Calculated properties

## WMoO6 (P4cc), neutral W vacancy, 32-atom cell
PBEsol results
net spin moment of the cell: 6 μB

## Ge3Si3N8 (P-6), substitutional Al impurity at the Ge site (Al_Ge), 16.7% Al doping
RPBE+D3(BJ) results
remark: doubtful: the moment doesn't fit the electron count, so bands are partly filled on this k-mesh
net spin moment of the cell: 0.765 μB
largest spin moment on one atom: 0.293 μB

## W3MoTe8 (P-6m2), substitutional As impurity at the Te site (As_Te) (site 1 of 4), 12.5% As doping
rVV10 results
remark: doubtful: the cells may differ in a second way, such as a distortion that only some of them made, so their differences needn't come from the stated change
net spin moment of the cell: 0.278 μB
largest spin moment on one atom: 0.110 μB

## Sn3N4 (P31c), substitutional Al impurity at the Sn site (Al_Sn) (site 1 of 2), substituted fraction x = 1/12
LDA results
remark: doubtful
net spin moment of the cell: 0.000 μB
largest spin moment on one atom: 0.000 μB